DFT results

GGA-PBE predicts that cobalt metastannate [R-3, #148] (remark: not the ground state; doubtful) has an average DOS within approximately ±0.2 eV of the Fermi level of 0.060 states/eV per atom. GGA-PBE predicts that Pt3NiGe2Si2 [Pm] (+4.5% shear strain between [010] and [100]) has an average DOS within approximately ±0.2 eV of the Fermi level of 0.303 states/eV per atom, a strain energy of 6.846 meV/atom and a σ_shear of 3.125 GPa. GGA-PBEsol predicts that CsCl-type CuZr ((111)-plane biaxial strain: +3%) has an average DOS within approximately ±0.2 eV of the Fermi level of 1.396 states/eV per atom, a mean magnitude of the group velocity on the Fermi surface of 2.951 10⁵ m/s, a strain energy of 17.96 meV/atom and an average in-plane stress (tensile positive) of 5.399 GPa. r²SCAN gives TaWTe4 [P-6m2, #187] an average DOS within approximately ±0.2 eV of the Fermi level of 0.483 states/eV per atom. GGA-PBEsol gives alpha-tungsten carbide (keeping the WN lattice) an average DOS within approximately ±0.2 eV of the Fermi level of 0.131 states/eV per atom. GGA-PBE gives a 2D sheet of NbWMo2S5Se3 an average DOS within approximately ±0.2 eV of the Fermi level of 0.348 states/eV per atom. GGA-PBEsol gives WMoRu6 [P-6m2] (+3% biaxial strain in the (0001) plane, other dimensions held) an average DOS within approximately ±0.2 eV of the Fermi level of 1.072 states/eV per atom, a strain energy of 55.35 meV/atom and an average in-plane stress (tensile positive) of 19.54 GPa. GGA-PBE gives Hf2VCN2 [P3m1] an average DOS within approximately ±0.2 eV of the Fermi level of 0.393 states/eV per atom, an unscreened plasma energy averaged over polarisation directions of 4.244 eV, a ħω_p,ab of 4.718 eV, a c-axis Drude plasma frequency of 3.083 eV, an orientationally averaged ρλ figure of merit of 12.40 10⁻¹⁶ Ω m² and an in-plane ρλ product of 9.859 10⁻¹⁶ Ω m².